Computed values

| Formula | Space group | System | Functional | Work function φ [eV] |
|---|---|---|---|---|
| PtNiGe$_{2}$(1 0 0) surface | #31 | t$_{film}$ = 7.2 Å | rev-vdW-DF2 | 4.90 |